[rev-vdW-DF2] hydrogenation of the surface acac ligand to Hacac* by CH₃CH₂OH*, leaving CH₃CH₂O*, on Ru(0001), Hacac: acetylacetone (enol), acac: acetylacetonate: O-H bond length in the transition state (breaking bond) = 1.15 Å, O-H separation at the saddle point for the nascent bond = 1.29 Å, transition-state imaginary-mode wavenumber with immobile slab atoms, sign dropped = 399 1/cm, q_Bader(ads) at the TS = -1.10 e, ZPE correction to the forward barrier = -0.13 eV
[rev-vdW-DF2] reaction H2O* + O* → 2 OH* on Sc/Si-terminated ScSi(010) (axes c < a < b): O-H bond length in the transition state (breaking bond) = 1.11 Å, H-O separation at the saddle point for the nascent bond = 1.44 Å, transition-state imaginary-mode wavenumber with immobile slab atoms, sign dropped = 191 1/cm, q_Bader(ads) at the TS = -1.37 e
[rev-vdW-DF2] H–O bond scission of OH* to H* + O* over Rh(211): O-H bond length in the transition state (breaking bond) = 1.46 Å, transition-state imaginary-mode wavenumber with immobile slab atoms, sign dropped = 1245 1/cm, q_Bader(ads) at the TS = -0.62 e, ZPE correction to the forward barrier = -0.22 eV
[rev-vdW-DF2] CH₃OH* + Br* → CH₃O* + HBr* step on the (111) surface of Mo: O-H bond length in the transition state (breaking bond) = 3.10 Å, H-Br separation at the saddle point for the nascent bond = 1.45 Å, transition-state imaginary-mode wavenumber with immobile slab atoms, sign dropped = 182 1/cm, q_Bader(ads) at the TS = -0.56 e, ZPE correction to the forward barrier = -0.15 eV
[rev-vdW-DF2] Cl* + H₂O* → OH* + HCl* on Si-terminated Mo₅Si₃(110): O-H bond length in the transition state (breaking bond) = 1.24 Å, H-Cl separation at the saddle point for the nascent bond = 1.52 Å, transition-state imaginary-mode wavenumber with immobile slab atoms, sign dropped = 131 1/cm, q_Bader(ads) at the TS = -0.64 e, ZPE correction to the forward barrier = -0.10 eV
[rev-vdW-DF2] H-transfer step H₂O₂(ad) + hfac(ad) → OOH(ad) + hfacH(ad) on the (111) facet of Ir, Hhfac: hexafluoroacetylacetone (enol), hfac: hexafluoroacetylacetonate: O-H bond length in the transition state (breaking bond) = 1.25 Å, O-H separation at the saddle point for the nascent bond = 1.22 Å, transition-state imaginary-mode wavenumber with immobile slab atoms, sign dropped = 781 1/cm, q_Bader(ads) at the TS = -0.92 e, ZPE correction to the forward barrier = -0.07 eV
[rev-vdW-DF2] OH* → H* + O* on Si-terminated tetragonal WSi₂(112) (remark: the surface itself rearranges): O-H bond length in the transition state (breaking bond) = 1.28 Å, transition-state imaginary-mode wavenumber with immobile slab atoms, sign dropped = 1468 1/cm, q_Bader(ads) at the TS = -1.26 e, ZPE correction to the forward barrier = -0.16 eV
[rev-vdW-DF2] decomposition CH₃OH* → CH₃O* + H* over MnP-structured RhSi (011), Si termination, axes b < a < c: O-H bond length in the transition state (breaking bond) = 1.27 Å, transition-state imaginary-mode wavenumber with immobile slab atoms, sign dropped = 1151 1/cm, q_Bader(ads) at the TS = -0.36 e, ZPE correction to the forward barrier = -0.17 eV